Calculated properties

According to HSE06, Al on Hf's site next to Si on Hf's site in monoclinic HfO2 in P21/c (remark: the host may rearrange around Al_Hf–Si_Hf(+1)) has a binding energy (positive if they attract) (Al_Hf(0) + Si_Hf(+1) → Al_Hf–Si_Hf(+1)) of 0.89 eV.